First-principles data

compound; symmetry; system; theory; remark; result
ordered ZnSn₀.₅Ge₀.₅O₃; C2/m; [001] axis strained uniaxially by -2%; PBEsol; doubtful; hole effective mass mh* harmonically averaged over directions 1.440 m_e
Ba3SrTa2O9; P-3m1; -1.6% biaxial strain in the (11-20) plane; PBEsol; doubtful; hole effective mass mh* harmonically averaged over directions 1.631 m_e
Ga₂AlPSb₂; Imm2; -; rSCAN; -; hole effective mass mh* harmonically averaged over directions 0.112 m_e
ScTlS₂; P6₃/mmc; +1.8% [0001]/[1-100] shear strain; PBEsol; -; "hole effective mass mh* harmonically averaged over directions 0.304 m_e; strain energy 0.681 meV atom⁻¹; shearing stress (τ) 0.545 GPa"
ordered Sn₀.₂Si₀.₈C; R3m; -; LAK; -; hole effective mass mh* harmonically averaged over directions 0.630 m_e
YbZnS₂; R-3m; -; PBE; 4f levels left out; hole effective mass mh* harmonically averaged over directions 0.512 m_e
ordered Sn₀.₅Ge₀.₅S; P1; -; r²SCAN+rVV10; -; hole effective mass mh* harmonically averaged over directions 0.399 m_e
ordered Cd₀.₅Zn₀.₅Te; P3m1; (0001) in-plane biaxial strain of +0.8%; PBE+D3(BJ); -; hole effective mass mh* harmonically averaged over directions 0.214 m_e
LaBiAl₂O₆; P4₂/mcm; at a pressure of 16 GPa; r²SCAN; -; hole effective mass mh* harmonically averaged over directions 0.746 m_e
B₆N₅P; R32; -; rVV10; -; "hole effective mass mh* harmonically averaged over directions 0.472 m_e; GH 70.56 GPa; Young's modulus (Voigt–Reuss–Hill average) 175.8 GPa; elastic stiffness constant C11 702.8 GPa; elastic stiffness constant C12 181.5 GPa"
ordered Cd₀.₅Mg₀.₅S₀.₅Se₀.₅; Pmm2; -; PBEsol; -; hole effective mass mh* harmonically averaged over directions 0.393 m_e
KNaPdH₄; I-4m2; -; LDA; doubtful; hole effective mass mh* harmonically averaged over directions 2.972 m_e